sulfur at the Σ9 (114)[11̄0] symmetric tilt grain boundary in fcc iridium, 1.25 nm² per solute atom
functional: r2SCAN
remark: this method missed its lab check
minimum segregation energy over all sites, relative to a substitutional site in bulk Ir (negative if bound): -1.72 eV